First-principles data

r²SCAN predicts that C4La2O6 (space group C2/m) has a density of 4.34 g cm⁻³, a ΔE vs. competing phases of 306 meV/atom and a cohesive energy Ec of 6.55 eV per atom.